First-principles data

BuPO3H2 adsorbed on amorphous SiO2 with 2.1 OSiMe3 and 2.1 OH per nm², molecular adsorbate, areal density 0.69 nm⁻² by r2SCAN+rVV10 (remark: one small patch, and a learned potential made the glass; the surface is metastable, as it has a lower form) => E$_{def}$,surf 0.35 eV, adsorbate distortion energy 0.11 eV, interaction energy of the strained adsorbate and surface in the distortion/interaction analysis -1.94 eV, nonlocal dispersion component of E$_{ads}$ -0.54 eV
WCl5 adsorbed on hydroxylated monoclinic HfO2(-111), with 2.3 terminal OH and 2.3 bridging OH per nm², coverage 0.76 per nm², intact by r2SCAN+rVV10 (remark: at best metastable, as a reacted form is lower in r2SCAN+rVV10; a bond of the surface opens) => E$_{def}$,surf 3.84 eV, adsorbate distortion energy 2.04 eV, interaction energy of the strained adsorbate and surface in the distortion/interaction analysis -9.11 eV, nonlocal dispersion component of E$_{ads}$ -0.58 eV, change in zero-point energy upon adsorption 0.03 eV, highest adsorbate harmonic frequency 389 cm-1
CHF$_{3}$ on a-Al$_{2}$O$_{3}$ with 7.2 F per nm², molecular adsorbate, areal density 0.90 nm⁻² by r2SCAN+rVV10 (remark: one small patch, and a learned potential made the glass; the surface is metastable, as it has a lower form) => E$_{def}$,surf 0.19 eV, adsorbate distortion energy 0.18 eV, interaction energy of the strained adsorbate and surface in the distortion/interaction analysis -1.13 eV, nonlocal dispersion component of E$_{ads}$ -0.17 eV, change in zero-point energy upon adsorption 0.03 eV, highest adsorbate harmonic frequency 3120 cm-1
EtOH adsorbed on bare Si(100), with buckled dimers (p(2×2)), coverage 0.85 per nm², intact by r2SCAN+rVV10 => E$_{def}$,surf 0.16 eV, adsorbate distortion energy 0.08 eV, interaction energy of the strained adsorbate and surface in the distortion/interaction analysis -1.56 eV, nonlocal dispersion component of E$_{ads}$ -0.22 eV
SiH$_{2}$Cl$_{2}$ adsorbate on a fluorinated anatase TiO$_{2}$(101) slab with 5.2 nm⁻² terminal F and 5.2 nm⁻² bridging F, molecular adsorbate, areal density 0.86 nm⁻² by r2SCAN+rVV10 => E$_{def}$,surf 0.01 eV, adsorbate distortion energy 0.00 eV, interaction energy of the strained adsorbate and surface in the distortion/interaction analysis -0.36 eV, nonlocal dispersion component of E$_{ads}$ -0.25 eV, change in zero-point energy upon adsorption 0.02 eV, highest adsorbate harmonic frequency 2293 cm-1
Ti(OiPr)4 adsorbed on Ge(100)-(2×1), with one H on each dimer atom, molecular adsorbate, areal density 0.39 nm⁻² by r2SCAN+rVV10 => E$_{def}$,surf 0.01 eV, adsorbate distortion energy 0.02 eV, interaction energy of the strained adsorbate and surface in the distortion/interaction analysis -0.77 eV, nonlocal dispersion component of E$_{ads}$ -0.59 eV
acetic acid adsorbed on Ru(0001), with a full layer of H in fcc hollows, molecular adsorbate, areal density 0.99 nm⁻² by r2SCAN+rVV10 => E$_{def}$,surf 0.00 eV, adsorbate distortion energy 0.00 eV, interaction energy of the strained adsorbate and surface in the distortion/interaction analysis -0.38 eV, nonlocal dispersion component of E$_{ads}$ -0.26 eV
H$_{2}$S adsorbate on a clean CoSi$_{2}$(111) substrate ending in a Si/Co/Si trilayer, molecular adsorbate, areal density 0.91 nm⁻² by r2SCAN+rVV10 (remark: at best metastable, as a reacted form is lower in r2SCAN+rVV10) => E$_{def}$,surf 0.34 eV, adsorbate distortion energy 0.01 eV, interaction energy of the strained adsorbate and surface in the distortion/interaction analysis -1.18 eV, nonlocal dispersion component of E$_{ads}$ -0.20 eV, change in zero-point energy upon adsorption 0.10 eV, highest adsorbate harmonic frequency 2503 cm-1
SiF$_{4}$ on fluorinated β-Ga$_{2}$O$_{3}$(010) (2.9 terminal F and 8.7 bridging F per nm²), molecular adsorbate, areal density 0.73 nm⁻² by r2SCAN+rVV10 (remark: the surface is metastable, as it has a lower form) => E$_{def}$,surf 0.10 eV, adsorbate distortion energy 0.16 eV, interaction energy of the strained adsorbate and surface in the distortion/interaction analysis -1.06 eV, nonlocal dispersion component of E$_{ads}$ -0.27 eV, change in zero-point energy upon adsorption 0.03 eV, highest adsorbate harmonic frequency 1057 cm-1
Si(nPr)(OMe)3 adsorbed on TiN(111), with a full layer of NH in the places of the next N, coverage 0.68 per nm², intact by r2SCAN+rVV10 (remark: an idealized termination) => E$_{def}$,surf 0.04 eV, adsorbate distortion energy 0.01 eV, interaction energy of the strained adsorbate and surface in the distortion/interaction analysis -0.81 eV, nonlocal dispersion component of E$_{ads}$ -0.56 eV
SiH3(NMe2) adsorbed on bare β-Mo2N(001), molecular adsorbate, areal density 0.69 nm⁻² by r2SCAN+rVV10 (remark: partly dissociated, with a bond stretched by over 18%; the surface is metastable, as it has a lower form; at best metastable, as a reacted form is lower in r2SCAN+rVV10) => E$_{def}$,surf 0.63 eV, adsorbate distortion energy 4.06 eV, interaction energy of the strained adsorbate and surface in the distortion/interaction analysis -8.21 eV, nonlocal dispersion component of E$_{ads}$ -0.59 eV
HfCl$_{4}$ adsorbed on the W(110)(2×1)-O surface with O in threefold hollows at 1/2 ML, molecular adsorbate, areal density 0.88 nm⁻² by r2SCAN+rVV10 (remark: partly dissociated, with a bond stretched by over 18%; at best metastable, as a reacted form is lower in r2SCAN+rVV10) => E$_{def}$,surf 0.58 eV, adsorbate distortion energy 2.64 eV, interaction energy of the strained adsorbate and surface in the distortion/interaction analysis -5.39 eV, nonlocal dispersion component of E$_{ads}$ -0.78 eV, change in zero-point energy upon adsorption 0.02 eV, highest adsorbate harmonic frequency 379 cm-1
GaEt3 adsorbed on 4H-SiC(0001), with one OH on each top Si atom, molecular adsorbate, areal density 1.02 nm⁻² by r2SCAN+rVV10 (remark: an idealized termination) => E$_{def}$,surf 0.03 eV, adsorbate distortion energy 0.05 eV, interaction energy of the strained adsorbate and surface in the distortion/interaction analysis -0.80 eV, nonlocal dispersion component of E$_{ads}$ -0.50 eV
Si2Cl6 adsorbed on bare rutile SnO2(110), coverage 0.78 per nm², intact by r2SCAN+rVV10 (remark: at best metastable, as a reacted form is lower in r2SCAN+rVV10) => E$_{def}$,surf 0.05 eV, adsorbate distortion energy 0.07 eV, interaction energy of the strained adsorbate and surface in the distortion/interaction analysis -1.16 eV, nonlocal dispersion component of E$_{ads}$ -0.52 eV
CoCp2 adsorbed on bare Ir(111), coverage 0.98 per nm², intact by r2SCAN+rVV10 (remark: partly dissociated, with a bond stretched by over 18%) => E$_{def}$,surf 0.68 eV, adsorbate distortion energy 6.71 eV, interaction energy of the strained adsorbate and surface in the distortion/interaction analysis -9.68 eV, nonlocal dispersion component of E$_{ads}$ -1.22 eV
InMe3 adsorbed on β-Si3N4(0001) with 6.0 NH2 and 6.0 NH per nm², molecular adsorbate, areal density 0.67 nm⁻² by r2SCAN+rVV10 => E$_{def}$,surf 0.25 eV, adsorbate distortion energy 0.19 eV, interaction energy of the strained adsorbate and surface in the distortion/interaction analysis -1.52 eV, nonlocal dispersion component of E$_{ads}$ -0.33 eV